{"compound": "non-crystalline In–Ga–Zn oxide with [In]:[Ga]:[Zn] = 2:1:2", "system": "O atom (neighbours Zn at 1.95 Å (which has 4 O), Zn at 2.00 Å (4 O), Zn at 2.05 Å (5 O), In at 2.34 Å (5 O); 2.66 Å from the defect) at an O vacancy holding one H (charge -1; as H on metal; the missing O was bonded to 1 In, 1 Ga and 1 Zn; nearest metals Ga at 1.8 Å, Zn at 1.9 Å, Zn at 2.5 Å, In at 2.7 Å and Ga at 3.6 Å)", "method": "r2SCAN", "remark": "not checked against measurements; a learned potential made the glass; it may ionize in a larger cell; metals trap two of the electrons, and in HSE06 such forms are almost never as stable as charge +1; without the cell's charged background, about 0.2 eV higher per unit of positive charge; with the core hole its sign may differ", "initial-state O 1s core-level binding energy shift relative to the O average in the defect-free film [eV]": -0.45, "initial-state O 1s core-level binding energy shift relative to the same atom in the defect-free structure [eV]": -0.55}
{"compound": "a-Ga-Zn-O (cation ratio Ga:Zn = 1:1)", "system": "O atom (bonded to 1 Ga and 3 Zn; to 1 Ga and 2 Zn without the defect; 3.02 Å from the defect) at interstitial H (charge -1; as H on metal; nearest metals Zn at 1.7 Å, Zn at 1.7 Å, Zn at 2.8 Å, Zn at 3.1 Å and Ga at 3.2 Å)", "method": "r2SCAN", "remark": "not checked against measurements; a learned potential made the glass; usually not the lowest form at this charge; without the cell's charged background, about 0.2 eV higher per unit of positive charge; with the core hole its sign may differ", "initial-state O 1s core-level binding energy shift relative to the O average in the defect-free film [eV]": -0.01, "initial-state O 1s core-level binding energy shift relative to the same atom in the defect-free structure [eV]": -0.07}
{"compound": "a-In-Ga-O (cation ratio In:Ga = 1:5)", "system": "O atom (bonded to 3 Ga; 3.13 Å from the defect) at an O vacancy (charge 0; the missing O was bonded to 3 Ga; nearest metals Ga at 1.5 Å, Ga at 2.0 Å, Ga at 2.1 Å, In at 3.5 Å and Ga at 3.7 Å)", "method": "r2SCAN", "remark": "not checked against measurements; a learned potential made the glass; with the core hole its sign may differ", "initial-state O 1s core-level binding energy shift relative to the O average in the defect-free film [eV]": 0.27, "initial-state O 1s core-level binding energy shift relative to the same atom in the defect-free structure [eV]": 0.22}
{"compound": "amorphous form of Ga₂O₃", "system": "O atom (bonded to 3 Ga; 2.69 Å from the defect) (the lower in shift of 2 such) at an O vacancy (charge +2; the missing O was bonded to 3 Ga; nearest metals Ga at 1.9 Å, Ga at 2.4 Å, Ga at 2.7 Å, Ga at 3.0 Å and Ga at 3.2 Å)", "method": "r2SCAN", "remark": "not checked against measurements; a learned potential made the glass; without the cell's charged background, about 0.2 eV higher per unit of positive charge; with the core hole its sign may differ", "initial-state O 1s core-level binding energy shift relative to the O average in the defect-free film [eV]": 0.17, "initial-state O 1s core-level binding energy shift relative to the same atom in the defect-free structure [eV]": 0.41}
{"compound": "non-crystalline In–Ga–Zn oxide with [In]:[Ga]:[Zn] = 3:2:1", "system": "O atom (bonded to 1 In and 2 Ga; 2.59 Å from the defect) at an O vacancy holding one H (charge -1; as H on metal; the missing O was bonded to 1 In, 1 Ga and 1 Zn; nearest metals Zn at 1.9 Å, Ga at 1.9 Å, In at 2.2 Å, Ga at 3.2 Å and In at 3.7 Å)", "method": "r2SCAN", "remark": "not checked against measurements; a learned potential made the glass; metals trap two of the electrons, and in HSE06 such forms are almost never as stable as charge +1; without the cell's charged background, about 0.2 eV higher per unit of positive charge; with the core hole its sign may differ", "initial-state O 1s core-level binding energy shift relative to the O average in the defect-free film [eV]": 0.59, "initial-state O 1s core-level binding energy shift relative to the same atom in the defect-free structure [eV]": 0.39}